At the PBE0@PBE level, Li2BiNbO6 (R3) (-1% biaxial strain in the (0001) plane) shows a calculated band gap of 3.83 eV.
At the GGA-PBE level, orthorhombic Ba2Mn2Sb3Bi (Immm) (biaxial ε∥ = -3%, (001) plane) shows a calculated band gap of 0.00 eV.
At the HSE06@PBE level, K2FI (P4/mmm) (at 1 GPa) shows a calculated band gap of 3.48 eV.
According to GGA-PBEsol, an isolated sheet of NbSe2 (in-plane uniaxial ε = +0.5%, ⊥ shortest lattice translation) has a calculated band gap of 0.00 eV.
At the PBE0 level, cubic diamond (C) shows a calculated band gap of 6.26 eV. Experimentally, C (Fd-3m) has a band gap of 5.5 eV (diamond, 300 K).
At the GGA-PBEsol level, Rb2MnS2 (Ibam) (remark: not the ground state) shows a calculated band gap of 1.03 eV.
At the optB88-vdW level, hexagonal Pb2Ru3La (P6/mmm) (pressure: 3 GPa) shows a calculated band gap of 0.00 eV.
According to HSE06@PBE, Ga5AlN6 (R3) (-0.8% uniaxial strain along [0001]) has a calculated band gap of 3.37 eV.